First-principles data

compound; case; theory; remark; electric quadrupole coupling constant C_Q of the ²H nucleus [MHz]; electric-field-gradient (EFG) asymmetry η
amorphous InGaZnO4 of low density (4.75 g/cm³); "H atom (of a hydroxyl; nearest O at 0.981 and 2.00 Å; its O has Zn at 2.05 Å (which has 5 O), In at 2.21 Å (5 O), In at 2.37 Å (6 O)) at interstitial H (charge +1; as a hydroxyl; nearest metals In at 2.6 Å, In at 2.6 Å, Zn at 2.8 Å, In at 2.8 Å and Zn at 3.0 Å)"; r2SCAN meta-GGA; "such values missed their lab check, which had only other elements; a learned potential made the glass"; 0.249; 0.07